Relaxed structures from a DFT study of an Al vacancy near the interface of Al2O3 on Al0.25Ga0.75N(0001)

They can include metastable forms and reference structures, such as a clean host or a free molecule. Learned potentials proposed many of the starting structures, and made any amorphous part.

A periodic cell (Al70Ga56H4N75O79, net moment 3 μB), relaxed in r2SCAN:
284
Lattice="11.4785 0 0 -0.4415 11.47 0 -0.3357 -0.4538 23.5157" pbc="T T T"
N 3.491 0.89 0.009
N 5.578 3.184 0.029
N 8.721 2.402 0.148
N 2.529 4.006 0.115
N 10.947 4.799 0.113
N 7.842 5.499 0.066
N 0.801 10.094 0.058
N 0.35 1.687 0.183
N 4.712 6.292 0.2
N 6.923 8.595 0.182
N 3.949 9.331 0.25
N 6.54 0.167 0.301
N 1.733 7.083 0.268
N 10.04 7.847 0.325
N 9.113 10.924 0.327
Al 5.18 1.462 0.711
Ga 2.175 2.186 0.704
Ga 10.472 3.01 0.747
Ga 7.348 3.724 0.685
Ga 2.565 10.626 0.746
Ga 4.321 4.466 0.765
Ga 1.218 5.258 0.802
Ga 9.569 6.004 0.81
Ga 6.538 6.767 0.781
Al 3.484 7.572 0.837
Ga 0.355 8.354 0.847
Ga 10.955 11.345 0.799
Al 8.284 0.723 0.878
Ga 8.667 9.095 0.901
Al 5.669 9.841 0.85
N 5.179 1.396 2.649
N 2.141 2.175 2.674
N 10.511 2.973 2.702
N 7.394 3.731 2.685
N 4.311 4.489 2.725
N 6.517 6.804 2.738
N 3.39 7.556 2.72
N 5.666 9.9 2.733
N 2.555 10.672 2.716
N 10.95 11.378 2.741
N 8.241 0.687 2.757
N 1.234 5.305 2.756
N 9.608 6.018 2.764
N 0.396 8.308 2.786
N 8.726 9.095 2.818
Al 6.501 0.187 3.333
Al 3.443 0.942 3.291
Ga 0.363 1.702 3.348
Ga 5.636 3.192 3.318
Ga 2.542 3.974 3.339
Ga 3.865 9.371 3.324
Ga 8.731 2.479 3.351
Ga 10.945 4.749 3.378
Ga 7.827 5.507 3.357
Ga 4.745 6.285 3.352
Al 1.68 7.046 3.371
Ga 10.072 7.811 3.384
Ga 6.95 8.586 3.407
Ga 0.824 10.124 3.386
Ga 9.167 10.896 3.393
N 6.524 0.182 5.238
N 3.451 1.129 5.168
N 4.002 9.227 5.227
N 0.3 1.732 5.312
N 8.78 2.481 5.314
N 5.654 3.215 5.279
N 2.533 3.983 5.296
N 10.92 4.706 5.341
N 7.807 5.545 5.312
N 4.794 6.296 5.311
N 1.659 7.027 5.274
N 10.031 7.828 5.337
N 0.623 10.073 5.287
N 9.161 10.848 5.348
N 7.005 8.56 5.359
Ga 8.281 0.689 5.927
Ga 5.19 1.422 5.915
Al 10.495 2.964 5.95
Ga 7.415 3.738 5.918
Ga 4.316 4.492 5.888
Ga 9.598 6.022 5.922
Al 6.526 6.808 5.908
Ga 3.411 7.554 5.932
Al 8.745 9.088 5.932
Ga 5.656 9.883 5.929
Ga 11.376 -0.051 5.983
Ga 2.069 2.197 5.961
Ga 1.212 5.252 5.954
Ga 0.35 8.3 5.958
N 4.267 4.488 7.833
N 6.532 6.806 7.799
N 8.756 9.098 7.831
N -0.073 -0.043 7.932
N 8.278 0.708 7.889
N 5.161 1.444 7.859
N 2.047 2.235 7.931
N 10.494 2.904 7.864
N 7.438 3.699 7.874
N 1.247 5.226 7.932
N 9.614 6.008 7.867
N 3.43 7.607 7.875
N 0.342 8.304 7.899
N 5.594 9.874 7.869
N 2.555 10.598 8.061
Ga 5.629 3.235 8.443
Ga 4.761 6.288 8.417
Ga 6.968 8.613 8.444
Ga 6.498 0.191 8.513
Ga 3.393 0.944 8.506
Al 8.746 2.449 8.469
Al 2.569 3.973 8.484
Ga 10.903 4.719 8.511
Ga 7.837 5.521 8.472
Ga 1.677 7.051 8.521
Ga 10.051 7.786 8.514
Al 3.879 9.349 8.469
Ga 0.771 10.087 8.541
Ga 9.182 10.886 8.508
Al 0.324 1.691 8.556
N 4.768 6.275 10.337
N 8.776 2.465 10.354
N 5.604 3.27 10.381
N 2.652 3.982 10.395
N 7.811 5.535 10.422
N 6.939 8.695 10.38
N 3.864 9.403 10.377
N 6.459 0.204 10.474
N 3.368 0.9 10.491
N 0.3 1.683 10.504
N 10.874 4.696 10.484
N 1.691 7.028 10.493
N 10.058 7.756 10.461
N 0.834 10.041 10.518
N 9.208 10.884 10.455
Ga 7.405 3.714 10.923
Ga 1.233 5.199 10.897
Ga 5.123 1.515 11.037
Al 4.383 4.56 10.991
Ga 6.502 6.862 10.964
Ga 3.494 7.591 10.983
Ga 8.746 9.105 11.008
Al 5.599 9.905 10.998
Ga 8.277 0.685 11.075
Ga 2.082 2.232 11.075
Al 10.456 2.931 11.054
Al 2.551 10.599 11.1
Ga -0.068 -0.182 11.196
Ga 9.537 6.007 11.18
Ga 0.334 8.254 11.156
H 8.308 0.693 12.608
O 1.167 4.991 12.727
O 6.598 7.338 12.731
O 5.34 9.902 12.737
O 7.341 3.368 12.757
O 4.746 4.764 12.751
O 3.873 7.473 12.786
O 9.067 8.958 12.831
O 4.739 2.025 12.857
O 10.409 2.976 12.879
O 2.591 10.783 12.904
O 1.872 2.427 12.995
O 9.004 6.104 13.013
O -0.251 10.729 13
O 0.233 7.874 13.057
Al 5.695 3.39 13.631
Al 8.157 7.642 13.562
Al 0.516 3.566 13.676
Al 5.321 8.287 13.702
Al 8.764 2.849 13.755
Al 3.99 6.026 13.809
Al 0.839 6.373 13.79
Al 4.166 10.734 13.834
Al 3.321 2.171 13.991
Al 10.573 9.188 13.957
Al 1.144 11.156 14.187
O 8.693 1.278 14.629
O -0.361 5.348 14.601
O 2.407 6.169 14.661
O 5.551 0.396 14.821
O 4.145 3.549 14.844
Al 9.337 5.7 14.801
O 6.966 8.558 14.761
O 5.104 6.769 14.925
O 4.24 9.303 14.869
O 3.104 0.69 14.996
O 9.605 7.599 14.991
O 0.445 0.803 15.064
O 6.688 2.912 15.091
O 9.032 3.948 15.062
O 0.755 9.651 15.124
O 9.477 10.191 15.126
Al 10.173 0.444 15.263
Al 7.048 1.085 15.441
O 0.868 3.355 15.408
O 7.527 5.849 15.525
Al 8.003 9.543 15.851
Al 6.512 7.231 16.016
Al 7.501 4.137 16.186
Al -0.112 4.742 16.336
Al 4.516 0.757 16.358
Al 2.356 6.355 16.429
O 7.268 11.011 16.418
Al 0.558 1.929 16.557
Al 4.352 3.87 16.588
Al 4.032 9.032 16.56
O 2.517 8.104 16.74
O 10.314 1.281 16.786
O 9.749 5.692 16.821
Al 0.994 9.119 16.776
O 0.739 6.147 16.882
Al 9.653 7.475 16.911
O 6.151 1.344 17.043
O 7.99 8.167 16.985
O 3.816 2.272 17.129
O 5.932 4.427 17.23
O 5.313 7.949 17.224
O 3.269 5.119 17.294
O 10.81 8.783 17.301
O 3.954 10.664 17.3
O -0.206 3.411 17.553
O 8.489 3.704 17.671
Al 7.162 0.295 17.94
O 1.515 1.326 17.994
Al 9.612 2.387 17.955
O 1.572 9.812 18.364
Al 9.078 5.25 18.559
O 8.486 1.113 18.657
Al 3.267 2.238 18.811
O 9.727 7.124 18.866
Al 5.068 7.584 18.945
Al 10.275 9.209 18.976
Al 1.52 -0.081 19.102
Al 5.89 4.549 19.054
O 5.9 10.709 19.093
O 2.103 3.595 19.211
Al 2.925 5.224 19.244
O 8.679 10.023 19.204
Al 4.084 10.573 19.217
O -0.633 10.924 19.182
Al 0.276 3.367 19.338
O 4.648 5.921 19.305
O 3.744 8.733 19.264
O 1.687 6.565 19.359
O 3.4 0.53 19.471
O 10.559 2.063 19.485
O 4.786 3.193 19.526
O 10.642 4.846 19.496
Al 1.946 8.369 19.524
Al 9.846 0.392 19.565
O 7.527 5.129 19.573
Al -0.181 6.577 19.693
Al 7.107 9.603 19.721
O 6.498 8.009 19.804
O 0.121 8.433 19.952
O 1.58 -0.342 21.018
O 6.708 1.99 21.213
O 0.541 3.528 21.219
O 3.039 5.043 21.172
O 3.983 10.532 21.19
O 9.289 0.526 21.291
O 2.047 8.59 21.345
O 3.399 2.207 21.425
Al 5.222 2.852 21.414
O 5.79 4.678 21.416
Al 3.18 0.38 21.544
O 8.928 3.767 21.469
Al 7.586 5.048 21.512
O 10.817 6.29 21.458
O 7.229 9.676 21.493
O 8.017 6.842 21.602
O 4.821 7.558 21.594
O 10.015 9.197 21.616
Al 0.47 9.519 21.624
Al 2.234 3.559 21.75
Al 10.586 4.467 21.712
Al 8.326 2.037 21.766
Al 4.466 5.812 21.848
Al 6.623 7.991 21.753
Al 3.669 8.923 21.9
Al 9.626 7.46 22.014
Al 8.741 10.394 22.026
H 0 1.211 22.677
H 6.238 -0.306 22.791
H 1.358 6.647 22.763

A periodic cell (Al70Ga56H4N75O79, charge +1, net moment 4 μB), relaxed in r2SCAN:
284
Lattice="11.4785 0 0 -0.4415 11.47 0 -0.3357 -0.4538 23.5157" pbc="T T T"
N 3.491 0.89 0.014
N 5.58 3.185 0.029
N 8.721 2.403 0.145
N 2.529 4.008 0.11
N 10.945 4.799 0.106
N 7.842 5.499 0.064
N 0.802 10.094 0.062
N 0.348 1.688 0.176
N 4.714 6.29 0.194
N 6.925 8.593 0.18
N 6.541 0.167 0.295
N 1.733 7.081 0.261
N 10.039 7.846 0.323
N 3.948 9.332 0.254
N 9.112 10.924 0.325
Al 5.185 1.465 0.697
Ga 2.172 2.19 0.688
Ga 10.47 3.013 0.736
Ga 7.349 3.724 0.674
Ga 2.565 10.626 0.733
Ga 4.322 4.465 0.752
Ga 1.215 5.256 0.789
Ga 9.568 6.002 0.8
Ga 6.539 6.765 0.771
Al 3.484 7.567 0.822
Ga 0.353 8.348 0.833
Al 5.675 9.842 0.837
Ga 10.951 11.348 0.785
Al 8.284 0.725 0.869
Ga 8.668 9.095 0.892
N 5.184 1.398 2.642
N 2.138 2.18 2.666
N 10.511 2.972 2.697
N 7.397 3.731 2.681
N 4.311 4.488 2.72
N 1.233 5.306 2.75
N 6.518 6.802 2.733
N 3.391 7.551 2.712
N 5.671 9.9 2.726
N 2.557 10.674 2.737
N 10.946 11.381 2.734
N 8.239 0.687 2.753
N 9.609 6.016 2.76
N 0.395 8.305 2.779
N 8.728 9.094 2.814
Al 6.503 0.188 3.321
Al 3.448 0.959 3.253
Ga 0.361 1.704 3.337
Ga 8.732 2.48 3.342
Ga 5.64 3.196 3.302
Ga 2.541 3.979 3.324
Ga 7.829 5.505 3.347
Ga 4.749 6.28 3.337
Ga 3.877 9.36 3.279
Ga 0.809 10.119 3.348
Ga 10.945 4.748 3.368
Al 1.679 7.043 3.359
Ga 10.069 7.806 3.369
Ga 6.955 8.581 3.393
Ga 9.162 10.897 3.379
N 3.464 1.183 5.148
N 6.519 0.179 5.233
N 4.051 9.176 5.197
N 0.301 1.729 5.309
N 8.78 2.478 5.309
N 5.654 3.218 5.271
N 2.536 3.985 5.288
N 10.921 4.704 5.336
N 7.807 5.543 5.306
N 4.797 6.294 5.303
N 1.66 7.026 5.269
N 10.027 7.824 5.328
N 0.558 10.053 5.263
N 9.155 10.844 5.341
N 7.008 8.555 5.351
Ga 8.281 0.692 5.926
Ga 5.216 1.436 5.921
Al 10.492 2.966 5.948
Ga 7.42 3.738 5.917
Ga 4.318 4.491 5.887
Ga 9.596 6.014 5.92
Al 6.53 6.803 5.906
Ga 3.41 7.518 5.938
Al 8.745 9.084 5.931
Ga 5.69 9.881 5.933
Ga 11.346 -0.037 5.989
Ga 2.052 2.221 5.969
Ga 1.207 5.248 5.953
Ga 0.335 8.268 5.963
N 4.267 4.487 7.829
N 6.532 6.805 7.795
N 8.757 9.097 7.827
N -0.071 -0.045 7.932
N 8.276 0.706 7.886
N 5.16 1.441 7.858
N 2.047 2.233 7.931
N 10.496 2.902 7.861
N 7.438 3.697 7.87
N 1.247 5.227 7.928
N 9.614 6.006 7.863
N 3.43 7.607 7.873
N 0.342 8.303 7.897
N 5.592 9.874 7.866
N 2.556 10.596 8.13
Ga 5.632 3.238 8.449
Ga 4.766 6.283 8.422
Ga 6.973 8.607 8.45
Ga 6.5 0.191 8.523
Ga 3.401 0.971 8.538
Al 8.746 2.448 8.472
Al 2.569 3.978 8.491
Ga 10.902 4.717 8.516
Ga 7.838 5.519 8.475
Ga 1.676 7.047 8.531
Ga 10.046 7.781 8.521
Al 3.901 9.327 8.495
Ga 9.176 10.883 8.515
Al 0.321 1.692 8.567
Ga 0.742 10.077 8.57
N 4.766 6.276 10.338
N 8.776 2.464 10.354
N 5.604 3.269 10.38
N 2.652 3.981 10.396
N 7.81 5.535 10.421
N 6.938 8.696 10.38
N 3.862 9.404 10.386
N 6.458 0.205 10.476
N 3.367 0.901 10.503
N 0.3 1.683 10.507
N 10.874 4.695 10.484
N 1.69 7.029 10.493
N 10.058 7.755 10.462
N 0.833 10.04 10.527
N 9.208 10.883 10.456
Ga 7.406 3.714 10.929
Ga 1.232 5.199 10.904
Al 4.384 4.56 10.997
Ga 6.502 6.861 10.972
Ga 3.492 7.585 10.996
Ga 8.746 9.104 11.017
Al 5.604 9.907 11.011
Ga 8.278 0.686 11.082
Ga 5.128 1.518 11.053
Ga 2.078 2.237 11.092
Al 10.454 2.931 11.061
Al 2.549 10.598 11.119
Ga -0.073 -0.178 11.211
Ga 9.536 6.005 11.188
Ga 0.331 8.248 11.17
H 8.309 0.683 12.614
O 1.172 4.995 12.729
O 6.6 7.345 12.732
O 5.336 9.906 12.743
O 7.339 3.362 12.757
O 4.751 4.767 12.751
O 3.874 7.472 12.79
O 9.07 8.955 12.833
O 4.733 2.03 12.861
O 10.406 2.978 12.881
O 2.589 10.779 12.91
O 1.868 2.432 13
O 9.004 6.102 13.014
O -0.249 10.727 13.002
O 0.235 7.871 13.059
Al 5.695 3.392 13.638
Al 8.158 7.641 13.571
Al 0.507 3.577 13.687
Al 5.323 8.289 13.713
Al 8.761 2.848 13.762
Al 3.994 6.023 13.817
Al 0.844 6.373 13.8
Al 4.162 10.738 13.847
Al 3.316 2.177 14.002
Al 10.573 9.183 13.971
Al 1.143 11.155 14.197
O 8.693 1.276 14.629
O -0.358 5.336 14.597
O 2.412 6.168 14.665
O 5.552 0.401 14.824
O 4.146 3.557 14.844
Al 9.34 5.698 14.806
O 6.968 8.56 14.764
O 5.108 6.77 14.927
O 4.241 9.303 14.874
O 3.106 0.686 14.995
O 9.614 7.598 14.989
O 0.444 0.801 15.069
O 6.692 2.913 15.092
O 9.033 3.947 15.065
O 0.751 9.645 15.124
O 9.476 10.191 15.13
Al 10.171 0.444 15.27
Al 7.05 1.086 15.447
O 0.874 3.354 15.414
O 7.531 5.851 15.521
Al 8.001 9.547 15.858
Al 6.516 7.231 16.021
Al 7.502 4.139 16.189
Al -0.109 4.742 16.341
Al 4.52 0.758 16.362
Al 2.358 6.358 16.433
O 7.269 11.015 16.424
Al 0.558 1.931 16.562
Al 4.352 3.873 16.59
Al 4.034 9.034 16.566
O 2.52 8.105 16.744
O 10.314 1.284 16.791
O 9.751 5.691 16.82
Al 0.995 9.117 16.779
O 0.737 6.155 16.873
Al 9.656 7.474 16.913
O 6.152 1.349 17.047
O 7.993 8.166 16.986
O 3.814 2.274 17.124
O 5.932 4.434 17.229
O 5.315 7.95 17.227
O 3.267 5.12 17.3
O 10.811 8.784 17.302
O 3.955 10.666 17.303
O -0.204 3.414 17.558
O 8.488 3.706 17.674
Al 7.161 0.3 17.946
O 1.52 1.33 18
Al 9.61 2.389 17.959
O 1.573 9.813 18.366
Al 9.079 5.252 18.561
O 8.485 1.115 18.663
Al 3.258 2.235 18.803
O 9.729 7.12 18.866
Al 5.068 7.584 18.947
Al 10.277 9.213 18.974
Al 1.521 -0.081 19.103
Al 5.889 4.55 19.051
O 5.9 10.71 19.096
O 2.104 3.594 19.218
Al 2.924 5.225 19.244
O 8.682 10.023 19.21
Al 4.086 10.575 19.218
O -0.631 10.926 19.181
Al 0.277 3.364 19.341
O 4.648 5.923 19.313
O 3.745 8.734 19.271
O 1.685 6.567 19.356
O 3.4 0.531 19.477
O 10.559 2.063 19.487
O 4.785 3.193 19.522
O 10.64 4.844 19.507
Al 1.947 8.37 19.524
Al 9.847 0.394 19.565
O 7.526 5.131 19.572
Al -0.179 6.578 19.694
Al 7.107 9.603 19.72
O 6.499 8.008 19.805
O 0.12 8.436 19.955
O 1.58 -0.342 21.021
O 6.705 1.983 21.215
O 0.54 3.522 21.222
O 3.036 5.046 21.172
O 3.985 10.534 21.195
O 9.292 0.527 21.292
O 2.046 8.588 21.348
O 3.402 2.206 21.431
Al 5.221 2.851 21.4
O 5.791 4.674 21.415
Al 3.182 0.381 21.535
O 8.924 3.766 21.467
Al 7.586 5.047 21.503
O 10.822 6.293 21.46
O 7.229 9.675 21.493
O 8.018 6.841 21.603
O 4.822 7.56 21.599
O 10.019 9.198 21.623
Al 0.469 9.518 21.618
Al 2.235 3.559 21.74
Al 10.584 4.467 21.697
Al 6.625 7.99 21.746
Al 8.326 2.036 21.758
Al 4.468 5.812 21.837
Al 3.67 8.923 21.894
Al 9.626 7.46 22.009
Al 8.741 10.394 22.02
H -0.003 1.214 22.67
H 6.24 -0.304 22.785
H 1.356 6.645 22.756

A periodic cell (Al70Ga56H4N75O79, charge +4, net moment 1 μB), relaxed in r2SCAN:
284
Lattice="11.4785 0 0 -0.4415 11.47 0 -0.3357 -0.4538 23.5157" pbc="T T T"
N 3.496 0.89 0.025
N 5.591 3.15 0.097
N 2.535 3.983 0.131
N 10.948 4.784 0.103
N 7.854 5.478 0.08
N 0.794 10.082 0.07
N 0.366 1.67 0.224
N 8.73 2.392 0.154
N 4.733 6.252 0.183
N 6.957 8.57 0.188
N 6.55 0.169 0.322
N 1.72 7.061 0.275
N 10.062 7.831 0.343
N 3.961 9.31 0.334
N 9.127 10.915 0.345
Al 5.173 1.446 0.729
Ga 2.188 2.174 0.719
Ga 10.476 3.004 0.723
Ga 7.355 3.705 0.672
Ga 4.333 4.433 0.743
Ga 6.555 6.739 0.749
Ga 2.53 10.647 0.665
Ga 1.21 5.225 0.779
Ga 9.579 5.986 0.792
Al 3.482 7.487 0.759
Ga 0.362 8.351 0.849
Al 5.746 9.84 0.786
Ga 10.959 11.332 0.809
Al 8.303 0.722 0.87
Ga 8.698 9.081 0.885
N 5.142 1.347 2.729
N 2.162 2.132 2.746
N 10.515 2.964 2.699
N 7.392 3.711 2.703
N 4.312 4.465 2.732
N 6.531 6.781 2.729
N 3.407 7.508 2.703
N 5.705 9.878 2.729
N 2.566 10.641 2.703
N 8.247 0.671 2.766
N 1.242 5.29 2.757
N 9.622 6.016 2.769
N 0.426 8.333 2.838
N 8.748 9.084 2.82
Ga 3.903 9.326 2.769
N 10.98 11.355 2.793
Al 6.513 0.177 3.314
Al 3.418 0.866 3.327
Ga 0.352 1.707 3.344
Ga 8.737 2.475 3.331
Ga 5.635 3.167 3.297
Ga 2.547 3.958 3.321
Ga 7.845 5.483 3.338
Ga 4.779 6.24 3.302
Al 1.684 7.025 3.339
Ga 10.947 4.739 3.355
Ga 10.091 7.802 3.365
Ga 6.989 8.542 3.356
Ga 0.863 10.133 3.394
Ga 9.175 10.884 3.372
N 6.518 0.165 5.226
N 0.275 1.752 5.314
N 8.77 2.485 5.303
N 5.606 3.125 5.277
N 2.539 3.945 5.293
N 10.914 4.713 5.328
N 7.816 5.536 5.306
N 4.823 6.273 5.28
N 1.673 7.03 5.251
N 10.121 7.872 5.332
N 7.045 8.532 5.328
N 9.199 10.839 5.344
N 3.221 0.637 5.429
N 1.075 10.316 5.488
Ga 8.332 0.723 5.93
Ga 7.398 3.722 5.916
Ga 4.324 4.42 5.894
Ga 9.613 6.036 5.922
Al 6.554 6.783 5.914
Al 8.817 9.079 5.936
Ga 11.349 0.009 6.004
Ga 5.168 1.355 5.958
Ga 1.999 2.225 5.997
Al 10.467 2.989 5.959
Ga 1.179 5.203 5.958
Ga 3.369 7.187 6.008
Ga 0.416 8.323 5.987
Ga 6.019 9.942 6.005
N 2.254 10.9 6.067
N 2.467 10.71 7.496
N 4.255 4.512 7.82
N 6.528 6.815 7.787
N 3.418 7.637 7.819
N 8.74 9.11 7.819
N 5.568 9.886 7.811
N -0.095 -0.014 7.926
N 8.262 0.715 7.874
N 5.138 1.454 7.861
N 2.016 2.268 7.932
N 10.475 2.925 7.861
N 7.421 3.707 7.861
N 1.239 5.252 7.914
N 9.609 6.03 7.856
N 0.341 8.336 7.891
Ga 4.786 6.291 8.447
Al 3.841 9.39 8.359
Ga 6.492 0.232 8.539
Ga 3.368 1.012 8.501
Al 8.731 2.465 8.487
Ga 5.624 3.261 8.461
Al 2.557 4.008 8.508
Ga 10.884 4.737 8.535
Ga 7.84 5.524 8.485
Ga 10.034 7.796 8.535
Ga 6.972 8.592 8.476
Ga 0.711 10.115 8.536
Ga 9.155 10.894 8.536
Al 0.291 1.724 8.591
Ga 1.64 7.062 8.55
N 3.811 9.459 10.244
N 4.749 6.301 10.333
N 3.342 0.903 10.431
N 8.76 2.474 10.357
N 5.587 3.289 10.374
N 2.64 3.999 10.393
N 7.799 5.553 10.418
N 6.909 8.719 10.372
N 6.439 0.223 10.455
N 0.281 1.701 10.508
N 10.863 4.716 10.484
N 1.68 7.052 10.478
N 10.046 7.781 10.457
N 0.834 10.073 10.458
N 9.192 10.898 10.457
Ga 7.393 3.731 10.942
Ga 1.221 5.216 10.921
Ga 5.103 1.534 11.041
Al 4.367 4.577 11.014
Ga 6.49 6.873 10.99
Ga 3.479 7.633 10.968
Ga 8.726 9.124 11.038
Al 5.559 9.931 10.977
Ga 8.26 0.699 11.101
Ga 2.06 2.251 11.094
Al 10.436 2.95 11.08
Al 2.53 10.622 11.09
Ga -0.083 -0.161 11.212
Ga 9.527 6.027 11.207
Ga 0.32 8.277 11.171
H 8.25 0.65 12.627
O 1.175 5.009 12.729
O 6.595 7.382 12.727
O 5.271 9.934 12.696
O 4.709 2.035 12.83
O 7.326 3.367 12.752
O 4.748 4.788 12.752
O 3.869 7.511 12.753
O 9.063 8.959 12.834
O 10.391 2.997 12.883
O 2.565 10.784 12.862
O 1.857 2.439 12.987
O 8.993 6.111 13.012
O 0.234 7.875 13.037
O -0.246 10.712 12.973
Al 5.684 3.391 13.646
Al 8.151 7.651 13.587
Al 0.491 3.598 13.699
Al 5.316 8.337 13.706
Al 8.742 2.863 13.783
Al 3.994 6.068 13.798
Al 0.847 6.388 13.808
Al 4.123 10.786 13.846
Al 3.301 2.173 13.996
Al 10.569 9.177 13.985
Al 1.133 11.141 14.184
O 8.705 1.278 14.617
O -0.352 5.335 14.592
O 2.421 6.187 14.657
O 5.571 0.419 14.81
O 4.154 3.534 14.835
Al 9.346 5.707 14.81
O 6.967 8.588 14.761
O 3.135 0.642 14.944
O 5.105 6.814 14.906
O 4.231 9.338 14.857
O 9.625 7.604 14.982
O 0.456 0.795 15.067
O 6.715 2.921 15.08
O 9.042 3.961 15.075
O 0.744 9.63 15.111
O 9.48 10.197 15.126
Al 10.176 0.45 15.273
Al 7.067 1.09 15.448
O 0.882 3.353 15.415
O 7.532 5.869 15.507
Al 8.005 9.563 15.864
Al 6.517 7.248 16.014
Al 7.51 4.153 16.186
Al -0.102 4.747 16.346
Al 4.547 0.756 16.356
Al 2.371 6.363 16.431
O 7.281 11.032 16.433
Al 4.039 9.041 16.547
Al 0.561 1.933 16.565
Al 4.35 3.868 16.581
O 2.532 8.111 16.743
O 10.321 1.29 16.793
O 9.757 5.7 16.824
Al 1 9.112 16.776
O 0.746 6.164 16.864
Al 9.66 7.482 16.915
O 6.16 1.361 17.046
O 7.998 8.174 16.983
O 3.809 2.263 17.099
O 5.931 4.442 17.21
O 5.314 7.956 17.227
O 3.276 5.12 17.305
O 10.817 8.786 17.307
O 3.965 10.667 17.304
O -0.194 3.421 17.566
O 8.491 3.712 17.678
Al 7.164 0.312 17.954
O 1.536 1.33 18.009
Al 9.61 2.39 17.966
O 1.585 9.805 18.373
Al 9.085 5.253 18.563
O 8.49 1.118 18.68
Al 3.234 2.215 18.768
O 9.741 7.119 18.88
Al 5.074 7.583 18.942
Al 5.896 4.545 19.023
Al 10.282 9.208 18.977
Al 1.524 -0.092 19.107
O 5.904 10.715 19.105
O 2.113 3.586 19.23
Al 2.924 5.22 19.241
O 8.691 10.019 19.243
Al 4.094 10.57 19.207
O -0.624 10.92 19.193
Al 0.286 3.353 19.344
O 4.655 5.92 19.346
O 3.756 8.732 19.313
O 1.69 6.565 19.363
O 3.41 0.525 19.496
O 10.566 2.059 19.491
O 4.794 3.183 19.502
O 10.64 4.834 19.539
Al 1.956 8.366 19.535
Al 9.856 0.391 19.573
O 7.523 5.129 19.574
Al -0.169 6.576 19.703
Al 7.108 9.61 19.732
O 6.497 8.01 19.821
O 0.13 8.441 19.973
O 1.59 -0.353 21.038
O 6.701 1.946 21.243
O 0.549 3.499 21.235
O 3.032 5.037 21.184
O 4 10.531 21.24
O 9.309 0.522 21.311
Al 5.224 2.831 21.336
O 5.802 4.637 21.434
O 2.052 8.572 21.387
Al 3.197 0.381 21.515
O 3.43 2.203 21.454
O 8.923 3.75 21.473
Al 7.593 5.027 21.483
O 10.846 6.288 21.479
O 7.232 9.669 21.516
O 8.032 6.82 21.619
O 4.835 7.552 21.647
Al 0.463 9.506 21.602
Al 2.243 3.542 21.737
Al 10.589 4.456 21.665
Al 6.644 7.975 21.731
O 10.026 9.184 21.652
Al 8.331 2.021 21.753
Al 4.484 5.789 21.801
Al 3.683 8.913 21.892
Al 9.642 7.445 22.014
Al 8.752 10.386 22.021
H 0.031 1.186 22.716
H 6.236 -0.257 22.809
H 1.306 6.63 22.77
